Calculated properties

crystal & symmetry & system & observed & method & result \\
\hline
Cd1 Cr1 O4 & I4_1/amd & - & Cd1 Cr1 O4 (phase not stated): density = 4.5 g/cm³ & DFT-PBEsol & density 4.885 g/cm^3; average nearest-neighbor distance 1.750 Å; length of lattice vector a 6.978 Å; unit-cell parameter c 6.378 Å; mean bond length between the Cd site and its 8 nearest neighbours 2.409 Å \\
ordered Sn0.5Ge0.25Si0.25 & P3m1 & - & - & PET-MAD-S 1.6 (machine-learned potential) & elastic stiffness constant C44 23.74 GPa \\
insoluble anhydrite (CaSO4) & - & under biaxial strain of +1% in the (100) plane, other dimensions fixed & - & HSE06@PBE & computed Eg (direct) 8.486 eV \\
Nb1 Si8 Ti3 & Pmm2 & +2% strain along [100], no Poisson relaxation & - & DFT-PBEsol & average nearest-neighbor distance 2.514 Å; minimum distance from Si to its nearest neighbors 2.404 Å; longest center-to-vertex distance in the Si coordination polyhedron 3.089 Å \\